First-principles data

compound, system, method, remark, IP [eV]
Pt3SeS5, "sheet, +1.5% biaxial strain in its plane", PBE, doubtful, 6.32